DFT results

[r2SCAN] low-density a-InGaZnO4 (ρ = 4.75 g/cm³), O atom (bonded to 3 In and 1 Zn; to 2 In and 1 Zn without the defect; 3.44 Å from the defect) at interstitial H (charge +1; as a hydroxyl; nearest metals In at 2.6 Å, In at 2.6 Å, Ga at 2.8 Å, Zn at 3.4 Å and In at 3.5 Å) (remark: not checked against measurements; a learned potential made the glass; without the cell's charged background, about 0.2 eV higher per unit of positive charge; with the core hole its sign may differ): initial-state O 1s binding-energy shift (relative to its element's mean in the defect-free film) = -0.47 eV, initial-state O 1s binding-energy shift (relative to the same atom without the defect) = 0.12 eV